Calculated properties

Q: What does r²SCAN+rVV10 give for Ni₇Sn in #187 (-3.6% isotropic strain within the (0001) plane)?
A: The computed band gap is 0.00 eV.

Q: What does HSEsol give for Rb₃RuH₆ in #225 (under 3 GPa)?
A: The computed band gap is 1.55 eV.

Q: What does HSE06+D3(BJ) give for C₄H₂₀Cl₆Ir₂O₆ in #2 (+1.6% isotropic strain within the (001) plane)?
A: The computed band gap is 3.75 eV.

Task: estimate the r²SCAN+SOC result for Li6TaBiO8 in Fmm2 (-2% uniaxial strain along [010]).
Answer: computed band gap 2.68 eV

Task: estimate the rVV10 result for β-acetonitrile (C₂H₃N) (under 2 GPa).
Answer: computed band gap 5.71 eV

Task: estimate the DFT-r2SCAN result for CdMn₂O₄ in #74.
Answer: computed band gap 0.50 eV

Q: What does DFT-PBEsol give for CoNi2PdGe4 in Pm (on the lattice of CoPt2PdGe4)?
A: The computed band gap is 0.00 eV.

Q: What does vdW-DF-cx give for NbMoSeTe₃ in #187 (uniaxially strained by -2.25% along [11̄00])?
A: The computed band gap is 0.00 eV.